Calculated properties

Q: What does hybrid DFT (HSE06) give for a neutral Si vacancy (site 2 of 5) in CGe2Si9 (Cm, No. 8) (pure-element reservoirs, 48-atom supercell) (remark: doubtful: it includes the strain energy of another functional's geometry)?
A: The formation energy E_f is 3.1 eV.

Q: What does DFT (r2SCAN) give for the (100) face of NiRu4Si5 (C2/m, No. 12) (17.6 Å slab)?
A: The vacuum work function is 4.9 eV.

Q: What does DFT (LDA) give for Zn substituting for Al (next to 2 Al, 4 B and 8 Fe) in Fe4Al3B2 (P4/mmm) (1 in 12)?
A: The average DOS within approximately ±0.4 eV of the Fermi level is 0.663 states/eV per atom.

Q: What does DFT-PBEsol give for the (10-10) face of CoPdRh2Sc4 (R-3m, No. 166) (6.5 Å slab)?
A: The average DOS within approximately ±0.2 eV of the Fermi level is 0.687 states/eV per atom.

Q: What does mBEEF give for the (001) face of O4PbSe (P2_1/c, No. 14) (10.5 Å slab)?
A: The ionization energy is 8.1 eV.

Q: What does hybrid DFT (HSE06) give for a neutral I vacancy (site 2 of 2) in I6KNa2Sc (R3, No. 146) (periodic cell with 30 atoms)?
A: The computed maximum bandgap in the neighbourhood of the Fermi energy is 2.951 eV, the computed HOMO-LUMO gap is 0.140 eV, the total spin magnetic moment of the cell is 1 μB and the maximum local spin moment is 0.788 μB.

Q: What does vdW-DF2 give for the (001) surface of Sc2Zr3C4 (C2/m) (14.1 Å film) (remark: doubtful: it includes the strain energy of another functional's geometry)?
A: The γ_surf is 1.4 J m⁻².

Q: What does N12-SX give for the (110) surface of Al2AsSb (Amm2) (7.7 Å film)?
A: The computed band gap Eg is 0.0 eV.

Q: What does hybrid DFT (HSE06) give for AlC2Zr3 MAX phase?
A: The average DOS within approximately ±0.4 eV of the Fermi level is 0.221 states/eV per atom.

Task: estimate the PET-OMat-S (machine-learned potential) result for SiTaZr (I4/mmm, No. 139).
Answer: lowest zone-center optical phonon frequency (negative if imaginary) 129.4 1/cm

Q: What does DFT (LDA) give for a neutral Al vacancy (site 3 of 4) in In2Al4AsSb5 (P1) (24-atom cell, from the pure elements) (remark: doubtful: it includes the strain energy of another functional's geometry)?
A: The formation energy E_f is 2.5 eV.

Q: What does DFT-PBEsol give for the (010) face of Nb2O8RuW (Cmmm, No. 65) (6.9 Å slab)?
A: The vacuum work function is 5.1 eV.

Q: What does DFT-PBEsol give for Rh2Sn2Sr (P4/nmm, No. 129)?
A: The ΔEf is -0.6 eV atom⁻¹.

Task: estimate the DFT-PBEsol result for AlCu2Ga2Sc (Cccm, No. 66).
Answer: B0 109 GPa

Q: What does DFT (r2SCAN) give for the (010) face of Rh2Ta (Cmmm, No. 65) (11.9 Å slab)?
A: The computed band gap Eg is 0.0 eV.

Task: estimate the DFT (r2SCAN) result for a neutral F vacancy (site 2 of 6) in AsF6HK2 (P1, No. 1) (periodic cell with 30 atoms).
Answer: total spin magnetic moment of the cell 1 μB and maximum local spin moment 0.202 μB

Q: What does TASK give for the (10-10) face of CdCl6Rb2Sn (R-3, No. 148) (4.4 Å slab)?
A: The conduction band minimum below the vacuum level is 1.2 eV.

Q: What does DFT (LDA) give for In2BAs3 (P3m1)?
A: The computed HOMO-LUMO gap is 0.000 eV.

Task: estimate the r²SCAN-L result for AuBiSn (F-43m, No. 216).
Answer: mean Fermi velocity ⟨vF⟩ 7.306 10⁵ m/s

Q: What does TASK give for the (100) face of HfPt2Si2 (I4/mmm, No. 139) (5.9 Å slab)?
A: The average DOS within approximately ±0.2 eV of the Fermi level is 0.536 states/eV per atom.

Task: estimate the DFT (LDA) result for S4Se4TaW3 (Cm, No. 8).
Answer: average DOS within approximately ±0.4 eV of the Fermi level 0.285 states/eV per atom

Task: estimate the r²SCAN+SOC result for Sr4Bi2S (I4/mmm).
Answer: ΔEf -1.4 eV atom⁻¹

Q: What does HSE12s give for LuPo2Tl (R-3m, No. 166)?
A: The computed minimum vertical band gap is 1.177 eV.

Task: estimate the EAM (force field) result for MoTa2W4 (Cm, No. 8).
Answer: atomic volume 16 Å^3/atom